Crystal, Space group, System, Method, Remark, Result
RbKAlF5, Pmmm, +4.5% shear strain between [010] and [100], DD-RSH-CAM+SOC, -, calculated Eg (direct) 13.52 eV
TiCr5, C2/m, -2.4% biaxial strain in the (010) plane, HSEsol, -, mean atomic volume 11 Å³ per atom
InGa₂PAs₂, P3m1, -, DFT-PBEsol, without LO-TO splitting, highest phonon wavenumber at q = 0 (without LO–TO splitting) 346 cm⁻¹
γ-InSe, R3m, -, MACE-MPA-0+D3(BJ) (machine-learned potential), -, mean atomic volume 30 Å³ per atom